Simulation summary

[r2SCAN+rVV10] rhombohedral SrCaCuAl in R3m, #160: states at the Fermi level = 0.74 per eV per atom
[r²SCAN] orthorhombic Pd4PtCu3 in Pmma, #51: states at the Fermi level = 0.67 per eV per atom